DFT results

[MEAM (force field)] monoclinic C2Si3 in Cm, +1.6% equibiaxial strain in (001), other strain components zero (remark: doubtful: it relaxed to a cell whose proportions differ from the given one's by over 8%): lowest ω_opt(Γ) (< 0 if imaginary) = -329.0 cm^-1
[GGA-PBEsol] rhombohedral C7Si6Ti in R3m: CBM effective mass = 1.11 m_e
[PET-OMat-S (machine-learned potential)] monoclinic NPY10 in P2/m, +1% (001) biaxial strain (remark: without LO-TO splitting): ω_max(Γ) = 366 cm^-1
[r²SCAN] C15 NbCr2 in Fd-3m, +1.6% uniaxial strain along [001] (remark: without LO-TO splitting): ω_max(Γ) = 405 cm^-1
[r²SCAN] monoclinic BeS2Te2Zn3 in C2: ΔH_f = -0.75 eV/atom
[WC] tetragonal C4Hf3Nb in P4/mmm, at the lattice parameters of Hf3ZrC4: average DOS within approximately ±0.2 eV of the Fermi level = 0.220 states/eV per atom
[GGA-PBEsol] tetragonal As2CoLaRu in I-4m2: ΔH_f = -0.76 eV/atom
[MACE-MPA-0 (machine-learned potential)] rhombohedral Ba3In4O9 in R-3: V/N = 16.1 A^3/atom
[MS1] LaNiSi in I41md: average DOS within approximately ±0.2 eV of the Fermi level = 0.746 states/eV per atom
[TM] monoclinic AgAlHgTe3 in Cm: CBM effective mass = 0.07 m_e
[r²SCAN+SOC] Ta2Sn2S7Se in P3m1, +0.75% uniaxial strain along [11-20]: average DOS within approximately ±0.4 eV of the Fermi level = 0.308 states/eV per atom
[r²SCAN] orthorhombic Hf2N4TiZr in Pmmm: V/N = 11.2 A^3/atom
[vdW-DF3-opt2] cubic Au3Ge in Pm-3m: V/N = 17.9 A^3/atom
[r²SCAN+D3(BJ)] orthorhombic GeO8Si2Ti in Immm: ΔH_f = -2.70 eV/atom
[PET-OMat-S (machine-learned potential)] rhombohedral C2N2Ti3V in R-3m: lowest ω_opt(Γ) (< 0 if imaginary) = 140.0 cm^-1
[rVV10] monoclinic CaCdCl2F2 in P2/m: compression modulus = 28 GPa
[r²SCAN] InAl3P3Bi in P3m1: ΔH_f = -0.37 eV/atom
[LDA] trigonal Bi2MgNi2Y in P-3m1: V/N = 19.2 A^3/atom
[WC] monoclinic Cu2LiPtTi8 in C2/m: calculated bandgap = 0.00 eV
[HISS] cubic CsF3Ta in Pm-3m: V/N = 16.4 A^3/atom
[GGA-PBEsol] cubic B3InN4 in P-43m: static refractive index n(0) averaged over directions = 2.380, extraordinary minus ordinary refractive index = 0.000
[r²SCAN+D3(BJ)] rhombohedral ClOYb in R-3m, at 2 GPa: V/N = 17.5 A^3/atom
[r²SCAN] hexagonal GeKP in P63mc: ΔH_f = -0.38 eV/atom
[PET-OMat-S+D3(BJ) (machine-learned potential)] monoclinic ordered Al1.5In0.5S3 in Cm: largest normal-mode wavenumber at the simulation cell's Brillouin-zone center = 515.8 cm^-1, mixing enthalpy with respect to I41md In2S3 and I41md Al2S3 = -2.732 meV per atom